Simulation summary

When a Se vacancy with added H near the interface of amorphous HfO2 on monolayer WSe2 (distance to interface 1 = 1.6 Å, in 1L-WSe<sub>2</sub>) is calculated with HSE06+D3(BJ) (remark: one site in one model; the passivant doesn't stay bonded at the defect; its depth differs with its charge), the M<sub>tot</sub> (spin) for charge state +1 is 0.00 μB, the nearest-neighbor distance of the H atom, to O, charge state +1 is 0.970 Å and the IAO charge of the H atom, charge state +1 is 0.34 e.

We ran DFT-HSE06 on an O dangling bond (backed by one Si) with added H near the interface of SiO2 on Si(110) (5.8 angstroms inside the SiO<sub>2</sub> (amorphous) from interface 1) (remark: one site in one model) and found that its M<sub>tot</sub> (spin) for charge state 0 is 0.00 μB.

We ran DFT-HSE06 on V_O with added N near the a-Al<sub>2</sub>O<sub>3</sub>/a-InGaZnO<sub>4</sub> interface (5.1 angstroms inside the Al<sub>2</sub>O<sub>3</sub> (amorphous) from interface 1) (remark: one site in one model) and found that its M<sub>tot</sub> (spin) for charge state -1 is 0.00 μB, its nearest-neighbor distance of the N atom, to Al, charge state -1 is 1.83 Å and its IAO charge of the N atom, charge state -1 is -1.12 e.

When interstitial H near the interface of pseudomorphic Ge on Si(001) (2.7 Å into the Si from interface 1, bonded to 1 Ge + 1 Si at charge +1, bonded to 1 Si at charge -1) is calculated with DFT-HSE06 (remark: one site in one model), the M<sub>tot</sub> (spin) for charge state 0 is 1 μB, the nearest-neighbor distance of the H atom, to Si, charge state 0 is 1.626 Å, the IAO charge of the H atom, charge state 0 is -0.11 e and the largest Hirshfeld atomic magnetic moment, on Si, in charge state 0 is 0.18 μB.

We ran DFT-HSE06 on an In DB (neighbors: 2 P, 1 O) near the Al<sub>2</sub>O<sub>3</sub>/InP(001) interface (In-terminated InP) (0.4 Å into InP from interface 1 (cation-terminated top (001) face of InP, in contact with Al<sub>2</sub>O<sub>3</sub>)) (remark: one site in one model) and found that its M<sub>tot</sub> (spin) for charge state 0 is 1 μB, its nearest-neighbor distance of the In atom, to O, charge state 0 is 2.161 Å, its IAO charge of the In atom, charge state 0 is 0.51 e and its largest Hirshfeld atomic magnetic moment, on In, in charge state 0 is 0.46 μB.

When C_i near the SiO<sub>2</sub>/4H-SiC interface on the polar c-plane faces (2.4 Å into the 4H-SiC from interface 2, the C face, (000-1), of 4H-SiC against SiO2, bonded to 2 C at charge +2, bonded to 2 C + 2 Si at charge -2) is calculated with DFT-HSE06 (remark: one site in one model), the M<sub>tot</sub> (spin) for charge state +2 is 0.00 μB, the shortest interatomic distance from the C atom to a bonded neighbor, C, charge state +2 is 1.292 Å and the IAO charge of the C atom, charge state +2 is 0.17 e.

When a vacancy on an inner site of S in free-standing monolayer TiS3 is calculated with DFT-HSE06 (remark: the same atoms are lower as another defect; such sites, shapes and spins missed their lab check), the total spin moment, charge state +2 is 0.0 μB and the total spin moment, charge state +1 is 1 μB.

When an O vacancy near the interface of SiO<sub>2</sub> on Si<sub>0.5</sub>Ge<sub>0.5</sub>(001) strained to Si (a-SiO<sub>2</sub> side, 2.7 Å from interface 1, site with 2 Si nearest neighbors) is calculated with DFT-HSE06 (remark: one site in one model), the M<sub>tot</sub> (spin) for charge state 0 is 0.00 μB and the R<sub>min</sub>(Si-Si) across the vacancy (charge 0) is 2.41 Å.

When an N dangling bond (backed by two Si) near the interface of Si<sub>3</sub>N<sub>4</sub> on Si(111) (0.8 angstroms inside the Si<sub>3</sub>N<sub>4</sub> (amorphous) from interface 1) is calculated with DFT-HSE06 (remark: one site in one model), the M<sub>tot</sub> (spin) for charge state 0 is 1 μB, the nearest-neighbor distance of the N atom, to Si, charge state 0 is 1.664 Å, the IAO charge of the N atom, charge state 0 is -1.03 e and the largest Hirshfeld atomic magnetic moment, on N, in charge state 0 is 0.28 μB.

We ran DFT-HSE06 on a trivalent silicon center bonded to two Si and one O near the interface of (001) silicon with a SiO<sub>2</sub> interlayer capped by HfO<sub>2</sub> (model 2) (interface 1 (SiO<sub>2</sub> on the upper Si(001) face), 0.6 Å into the Si) (remark: one site in one model) and found that its M<sub>tot</sub> (spin) for charge state -1 is 0.00 μB, its nearest-neighbor distance of the Si atom, to O, charge state -1 is 1.72 Å and its IAO charge of the Si atom, charge state -1 is 0.17 e.

When Al atom adsorbed on the surface of a freestanding 1T-PtSe<sub>2</sub> monolayer is calculated with DFT-HSE06 (remark: the same atoms are lower as another defect; such sites, shapes and spins missed their lab check), the total spin moment, charge state -1 is 0.0 μB, the shortest Al–Se interatomic distance at charge -1 is 2.32 Å, the height of the Al atom above the outermost atomic plane (q = -1) is 0.24 Å and the q<sub>Bader</sub>(Al), charge state -1 is 2.12 e.

We ran DFT-HSE06 on a Ga vacancy near the interface of Al2O3 on GaN(0001) (6.1 Å into the GaN from interface 1, the Ga face, (0001), of GaN against Al2O3, at a site bonded to 4 N) (remark: one site in one model) and found that its M<sub>tot</sub> (spin) for charge state -1 is 2 μB, its R<sub>min</sub>(N-N) across the vacancy (charge -1) is 3.41 Å and its largest Hirshfeld atomic magnetic moment, on N, in charge state -1 is 0.75 μB.

We ran DFT-HSE06 on nitrogen vacancy near the Al<sub>2</sub>O<sub>3</sub>/Al<sub>0.25</sub>Ga<sub>0.75</sub>N(0001) interface (Al<sub>2</sub>O<sub>3</sub> on Ga-face Al<sub>0.25</sub>Ga<sub>0.75</sub>N(0001), interface 1, 4.0 Å deep in the Al<sub>0.25</sub>Ga<sub>0.75</sub>N, 2 Al + 2 Ga neighbours) (remark: one site in one model) and found that its M<sub>tot</sub> (spin) for charge state -1 is 0.00 μB and its shortest interatomic distance across the vacant site, Al-Ga, for charge state q = -1 is 2.72 Å.

When I on S's site in free-standing monolayer 1T-SnS2 is calculated with DFT-HSE06 (remark: such sites, shapes and spins missed their lab check), the total spin moment, charge state -1 is 0.0 μB, the shortest I–Sn interatomic distance at charge -1 is 3.06 Å and the q<sub>Bader</sub>(I), charge state -1 is -0.43 e.

When a single CH-for-Te substitution in freestanding 1L GaTe is calculated with DFT-HSE06 (remark: the spin is unsure; such sites, shapes and spins missed their lab check), the total spin moment, charge state +1 is 2 μB.

We ran DFT-HSE06 on Zn_Al defect near the interface between amorphous Al<sub>2</sub>O<sub>3</sub> and the amorphous InGaZn<sub>4</sub>O<sub>7</sub> beneath it (a-Al<sub>2</sub>O<sub>3</sub> side, 5.2 Å from interface 1, site with 4 O nearest neighbors) (remark: one site in one model) and found that its M<sub>tot</sub> (spin) for charge state +1 is 0.00 μB, its nearest-neighbor distance of the Zn atom, to O, charge state +1 is 1.853 Å and its IAO charge of the Zn atom, charge state +1 is 1.55 e.